DFT results

Formula	Space group	Case	Theory	Computed band gap [eV]
Hg2Cd2Se2TeS	P1	-	HISS	1.1
Sr2BaAl	P4mm	on the lattice of Sr2CaAl	HISS	0.0
Pb4Se2STe	Cmmm	-	B3LYP	1.4
MgZn7S4O4	Cm	-	mTASK	2.7